Simulation summary

m-ZrO₂(1̄11) fluorinated to 18.0 F per nm², reaction Zr(PEt3)* + 4 F* → Zr vacancy + ZrF4(PEt3)(g) at a top Zr atom (originally bonded to 6 F; already out on the surface, 6.4 Å from its lattice site), restructured surface, 1.33 nm² supercell by r2SCAN+rVV10 (remark: not checked against measurements; a state may be metastable; the surface has many rebuilt forms, and lower ones may exist; the surface is metastable, as it has a lower form) -> energy cost of releasing the etch product from the surface into the gas phase 3.50 eV